Calculated properties

compound, symmetry, theory, root mean square displacement (RMSD) of Ga along the crystallographic a axis at 298 K [angstrom], "RMS atomic displacement (Ga, b axis, 298 K) [angstrom]", Ga c-axis RMS displacement at 298 K [angstrom], root mean square displacement (RMSD) of Te along the crystallographic a axis at 298 K [angstrom], "RMS atomic displacement (Te, b axis, 298 K) [angstrom]", Te c-axis RMS displacement at 298 K [angstrom]
AgGa4InTe8, C2, r²SCAN+rVV10, 0.126, 0.117, 0.124, 0.121, 0.119, 0.119